InGaZnO4 with an amorphous structure, Ga atom (bonded to 4 O; 3.47 Å from the defect) at an O vacancy (charge +2; the missing O was bonded to 1 In and 3 Zn; nearest metals Zn at 2.0 Å, Zn at 2.1 Å, In at 2.3 Å, Zn at 2.6 Å and In at 3.2 Å) by LAK on r²SCAN geometries (remark: such values missed their lab check; a learned potential made the glass) → gallium-71 quadrupolar coupling C_Q 13.8 MHz